{"compound": "La3Ge2S8I", "space_group": "C2/c", "method": "r²SCAN+rVV10", "5d-projected electron count per La site in the occupied bands": 1.7, "4f-projected electron count per La site in the occupied bands": 0.2, "normalized first moment of the occupied La 4f projected density of states about the VBM [eV]": -1.45, "4s-projected electron count per Ge site in the occupied bands": 1.2, "normalized first moment of the occupied Ge 4s projected density of states about the VBM [eV]": -9.99, "4p-projected electron count per Ge site in the occupied bands": 2.2}